{"compound": "low-density amorphous structure of InGaZnO4 at 5.53 grams per cubic centimetre", "system": "In atom (with a share of the trapped electrons; neighbours O at 2.07, 2.22, 2.32, 2.58 and 2.60 Å; nearest metal Ga at 2.69 Å; 1.82 Å from the defect) at an O vacancy (charge 0; the missing O was bonded to 2 In and 1 Ga; nearest metals Ga at 1.2 Å, In at 1.8 Å, In at 2.6 Å, Ga at 3.3 Å and Zn at 3.6 Å)", "method": "LAK ΔSCF on r2SCAN geometries", "remark": "not checked against measurements; a learned potential made the glass", "core-level In 3d binding-energy shift (relative to its element's mean in the defect-free film) [eV]": -0.44}